First-principles data

formula	space group	case	theory	remark	solute-vacancy binding energy (positive if they attract) [eV]
TaSi2	P6222	Zn migration by the vacancy mechanism, on Si's site, paired with a vacancy of Si	RPBE on r²SCAN geometries	not checked against measurements	-0.07
TiN	Fm-3m	Ru migration by the vacancy mechanism, on N's site, paired with a vacancy of N	PBEsol on r²SCAN geometries	not checked against measurements	0.05